Computed values

Formula, Case, Method, Remark, log_10 k(300 °C) for barrier crossing by the adsorbed reactant (k in s⁻¹), log_10 k(400 °C) for barrier crossing by the adsorbed reactant (k in s⁻¹)
α-cristobalite SiO2(101) surface with 4.9 single silanol groups/nm², "reaction O-Zr(C5H5)(OH)2* + H2O → O-Zr(OH)3* + CpH (co-reactant's ligand exchange; following O-H* + ZrCp(NMe2)3 → O-Zr(C5H5)(NMe2)2* + HNMe2 and then O-Zr(C5H5)(NMe2)2* + H2O → O-Zr(C5H5)(NMe2)(OH)* + HNMe2 and then O-Zr(C5H5)(NMe2)(OH)* + H2O → O-Zr(C5H5)(OH)2* + HNMe2; the grafted Zr is bonded to one O of the surface), calculated in a cell of 1.63 square nanometers", transition-state theory on r2SCAN+rVV10, this method missed its lab check on barriers; a higher saddle may lie on the way; a lower path may exist, 4.7, 5.9